First-principles data

orthorhombic ThRh5As2 in Immm, neutral thorium vacancy by DFT (r2SCAN) => change of the net moment by a vacancy 0.00 μB
Mn4Fe3Al in Immm, neutral Mn vacancy by DFT (r2SCAN) => change of the net moment by a vacancy 3.27 μB
orthorhombic AgZn3InS5 in C2221, neutral silver vacancy by r2SCAN+rVV10 => change of the net moment by a vacancy 0.00 μB
orthorhombic CuPdSe2 in Pmna, neutral selenium vacancy by DFT (r2SCAN) => change of the net moment by a vacancy 0.00 μB
monoclinic AuGaTe in P21/c, neutral gallium vacancy by DFT (r2SCAN) => change of the net moment by a vacancy 0.91 μB
η-Mo3Co3N, neutral nitrogen vacancy by DFT (PBEsol) => change of the net moment by a vacancy -3.14 μB
Ti4GaC3 MAX phase, neutral gallium vacancy by DFT (r2SCAN) => change of the net moment by a vacancy 0.00 μB
beta-bismuth ferrite, neutral oxygen vacancy by r2SCAN+U => change of the net moment by a vacancy 0.00 μB
glaserite-type Rb3NaRu2O8, neutral oxygen vacancy by r2SCANh => change of the net moment by a vacancy 0.00 μB
monoclinic Ba2Mg2MnF10 in C2/m, neutral manganese vacancy by r2SCAN+U => change of the net moment by a vacancy -7 μB
rhombohedral Mg2InTaO6 in R3, neutral tantalum vacancy by DFT (r2SCAN) => change of the net moment by a vacancy 1 μB
trigonal Cd3Te2S in P3m1, neutral cadmium vacancy by r2SCAN+rVV10 => change of the net moment by a vacancy 0.00 μB